DFT results

[r2SCAN] Hf4Co7Ge3Si3 in R3m, neutral hafnium vacancy (V_{Hf}) (12-fold site), 34-atom simulation cell: electronic DOS in a window of about ±0.4 eV centered on the Fermi energy = 0.425 states/eV per atom
[PBEsol] Rb4IrO4 (100) surface in I4/m, film thickness 16.3 Å (remark: not the ground state): γ_surf = 0.44 J/m²
[r2SCAN+D3(BJ)] Y8Si3Te3Se in R-3m, neutral silicon vacancy (V_{Si}), 30-atom simulation cell: electronic DOS in a window of about ±0.4 eV centered on the Fermi energy = 0.438 states/eV per atom
[r2SCAN] PrCu2Ge2 in I4/mmm: heat of formation = -0.64 eV atom⁻¹